First-principles data

## ZrTi4Rh5 [P4/mmm]
r2SCAN meta-GGA results
real part ε1 of the complex permittivity for 633 nm light: 0.93
imaginary dielectric function ε2(633 nm): 16

## Rh-Ir-Pd compound Rh4Ir2Pd [R-3m, no. 166]
r2SCAN meta-GGA results
real part ε1 of the complex permittivity for 633 nm light: -35
imaginary dielectric function ε2(633 nm): 33

## Zr-Co compound Zr2Co [Immm, no. 71]
r2SCAN meta-GGA results
real part ε1 of the complex permittivity for 633 nm light: 2.5
imaginary dielectric function ε2(633 nm): 26

## Y-Mg-Ni-Pd compound YMgNiPd [F-43m, no. 216]
r2SCAN meta-GGA results
real part ε1 of the complex permittivity for 633 nm light: -8.5
imaginary dielectric function ε2(633 nm): 9.4

## Y-Ag-Au compound YAgAu3 [P21/m, no. 11]
r2SCAN meta-GGA results
real part ε1 of the complex permittivity for 633 nm light: -6.4
imaginary dielectric function ε2(633 nm): 14

## NbPtSe4 (niobium platinum selenide) [Cm, no. 8]
r2SCAN+rVV10 results
real part ε1 of the complex permittivity for 633 nm light: 8.9
imaginary dielectric function ε2(633 nm): 10

## Hf-Ru-Al compound HfRuAl [Cmcm, no. 63]
r2SCAN meta-GGA results
real part ε1 of the complex permittivity for 633 nm light: 4.9
imaginary dielectric function ε2(633 nm): 16

## Zr-Nb-Ni-Sn compound Zr4NbNi5Sn5 [R3m, no. 160]
r2SCAN meta-GGA results
real part ε1 of the complex permittivity for 633 nm light: 21
imaginary dielectric function ε2(633 nm): 23

## Ta2WCu [P4/mmm]
r2SCAN meta-GGA results
real part ε1 of the complex permittivity for 633 nm light: -1.9
imaginary dielectric function ε2(633 nm): 27

## Ba-Au-In compound BaAu4In4 [P42/nmc, no. 137]
r2SCAN meta-GGA results
real part ε1 of the complex permittivity for 633 nm light: -9.7
imaginary dielectric function ε2(633 nm): 19

## Cr-Al compound Cr4Al3 [I4/mmm, no. 139]
r2SCAN meta-GGA results
real part ε1 of the complex permittivity for 633 nm light: 15
imaginary dielectric function ε2(633 nm): 27

## MnNpO4 (manganese neptunium oxide) [Cmmm, no. 65]
r2SCAN+U results
real part ε1 of the complex permittivity for 633 nm light: 5.7
imaginary dielectric function ε2(633 nm): 2.3

## Mn-Pt-Cu compound MnPt5Cu2 [I4/mmm, no. 139]
r2SCAN meta-GGA results
real part ε1 of the complex permittivity for 633 nm light: -12
imaginary dielectric function ε2(633 nm): 24

## V2CoB2 (vanadium cobalt boride) [P4/mbm, no. 127]
r2SCAN meta-GGA results
real part ε1 of the complex permittivity for 633 nm light: 4.0
imaginary dielectric function ε2(633 nm): 26

## Ga-Sn compound GaSn [Pmmn, no. 59]
r2SCAN meta-GGA results
real part ε1 of the complex permittivity for 633 nm light: -39
imaginary dielectric function ε2(633 nm): 37

## InTa4S8 (indium tantalum sulfide) [P63/mmc, no. 194]
r2SCAN meta-GGA results
real part ε1 of the complex permittivity for 633 nm light: 7.4
imaginary dielectric function ε2(633 nm): 0.67

## Ti-Pd-Sn compound TiPdSn [P63/mmc, no. 194]
r2SCAN meta-GGA results
real part ε1 of the complex permittivity for 633 nm light: 3.8
imaginary dielectric function ε2(633 nm): 18

## TiNiSi-type YbPdSb
r2SCAN meta-GGA results
real part ε1 of the complex permittivity for 633 nm light: 4.9
imaginary dielectric function ε2(633 nm): 9.7

## In-Ga-Sn compound In3Ga8Sn3 [Immm, no. 71]
r2SCAN meta-GGA results
real part ε1 of the complex permittivity for 633 nm light: -40
imaginary dielectric function ε2(633 nm): 32

## YCoRh2B (yttrium cobalt rhodium boride) [P4/mmm, no. 123]
r2SCAN meta-GGA results
real part ε1 of the complex permittivity for 633 nm light: 12
imaginary dielectric function ε2(633 nm): 28

## TiMoP2 (titanium molybdenum phosphide) [Imm2, no. 44]
r2SCAN meta-GGA results
real part ε1 of the complex permittivity for 633 nm light: 13
imaginary dielectric function ε2(633 nm): 27

## MnFeCo2 [P4/mmm]
r2SCAN meta-GGA results
real part ε1 of the complex permittivity for 633 nm light: 5.1
imaginary dielectric function ε2(633 nm): 24

## Pd3Cu3B (palladium copper boride) [Fd-3m, no. 227]
r2SCAN meta-GGA results
real part ε1 of the complex permittivity for 633 nm light: -3.1
imaginary dielectric function ε2(633 nm): 21

## LiMgPd2Al2 [P-3m1]
r2SCAN meta-GGA results
real part ε1 of the complex permittivity for 633 nm light: -12
imaginary dielectric function ε2(633 nm): 8.4

## Ca-Pt-Ga compound Ca2PtGa12 [P4/mmm, no. 123]
r2SCAN meta-GGA results
real part ε1 of the complex permittivity for 633 nm light: 1.6
imaginary dielectric function ε2(633 nm): 28

## Sr-Zn compound Sr4Zn3 [R-3m, no. 166]
r2SCAN meta-GGA results
real part ε1 of the complex permittivity for 633 nm light: -6.1
imaginary dielectric function ε2(633 nm): 7.5

## Ca-Rh-In compound Ca3Rh4In4 [I-43m, no. 217]
r2SCAN meta-GGA results
real part ε1 of the complex permittivity for 633 nm light: -5.8
imaginary dielectric function ε2(633 nm): 11

## Zn-Ga-Al compound Zn2GaAl4 [R-3m, no. 166]
r2SCAN meta-GGA results
real part ε1 of the complex permittivity for 633 nm light: -50
imaginary dielectric function ε2(633 nm): 34

## Y5Sb4Te [Immm, no. 71]
r2SCAN+rVV10 results
real part ε1 of the complex permittivity for 633 nm light: 11
imaginary dielectric function ε2(633 nm): 9.7

## Mg5TiPt6 [Immm]
r2SCAN meta-GGA results
real part ε1 of the complex permittivity for 633 nm light: -7.6
imaginary dielectric function ε2(633 nm): 22

## BaY4S6 (barium yttrium sulfide) [Cmcm, no. 63]
r2SCAN meta-GGA results
real part ε1 of the complex permittivity for 633 nm light: 1.7
imaginary dielectric function ε2(633 nm): 2.4

## PtTi4S8 (platinum titanium sulfide) [C2/m, no. 12]
r2SCAN meta-GGA results
real part ε1 of the complex permittivity for 633 nm light: 3.6
imaginary dielectric function ε2(633 nm): 11